| compound | symmetry | system | functional | result |
|---|---|---|---|---|
| Ta$_3$TiC$_3$Si | Cm | (010) slab, film 4.6 angstroms in thickness | HSE | theoretical bandgap energy 0.00 eV |
| YScInN3 | P4/nmm | neutral Y vacancy, 48-atom cell | AM05 | theoretical largest E$_g$ near the Fermi energy 0.402 eV; theoretical gap between the highest occupied and lowest unoccupied levels 0.000 eV |
| Mg$_2$Ge | P31m | neutral interstitial hydrogen, in the germanium-rich limit, using a cell of 27 atoms | MACE-MPA-0 (machine-learned potential) | E$_f$ 0.44 eV |
| Cd$_5$Zn$_2$Se$_3$Te$_4$ | R3m | neutral cadmium-site vacancy (site 1 of 5), 42 atoms/cell | N12 | theoretical largest E$_g$ near the Fermi energy 0.684 eV; theoretical gap between the highest occupied and lowest unoccupied levels 0.000 eV |
| Tl$_2$SeBr$_6$ | I4/m | - | HSE | volume per atom 33.0 Å³ per atom |
| WMoIrAg | Pmm2 | (010) slab, film 15.7 angstroms in thickness | r²SCAN | surface energy 2.17 J m⁻² |
| ordered Hf$_{0.5}$Ti$_{0.5}$SeTe | P3m1 | substitutional iodine impurity at the tellurium site (site 2 of 4), 1/12 substitution | r2SCAN+D3(BJ)-ATM | substitution energy -0.41 eV |
| SrAuP | P-6m2 | (11-20) surface, 10.6 Å film | GGA-PBEsol | average DOS within approximately ±0.2 eV of the Fermi level 0.145 states/eV per atom |